DFT results

a free-standing (101) film of 6 cation layers cut from tetragonal (P42/nmc) ZrO2, indexed on a 3.6 × 3.6 × 5.2 Å cell, with 2 H2O taken up on each face, doped with 1 Sr for Zr and 1 O vacancy per 45 Å² cell, dopants in the second cation layer
functional: r2SCAN+rVV10
remark: this method missed its lab check; includes a lasting rearrangement of the host; includes a rearrangement of a face with the dopants in the middle
segregation energy from the film's middle (negative if favorable): -0.726 eV per Sr

unsupported (110) slab of rutile TiO2 (space group P42/mnm) containing 6 cation layers, 2×1 cell, bare, doped with 1 Sr for Ti and 1 O vacancy per 38 Å² cell, dopants in the outermost cation layer
functional: PBEsol on r2SCAN+rVV10 geometries
remark: the same calculation in r2SCAN+rVV10 missed its lab check
segregation energy from the film's middle (negative if favorable): -1.377 eV per Sr